HSE06 gives interstitial H near the interface of amorphous HfO2 on amorphous In2O3 (3.2 Å into the amorphous In2O3 from interface 1, bonded to 1 O at charge +1, bonded to 1 In at charge -1) (remark: one site in one model; one charge is only metastable; not converged with the cell's size; this method missed its lab check) a Fermi level above the amorphous In2O3 VBM at which charge states +1 and -1 have equal formation energy of 3.58 eV, a (+1/-1) charge transition level below the CBM of amorphous In2O3 of -1.54 eV, a Fermi level above the amorphous HfO2 VBM at which charge states +1 and -1 have equal formation energy of 3.82 eV and a (+1/-1) charge transition level below the CBM of amorphous HfO2 of 1.73 eV.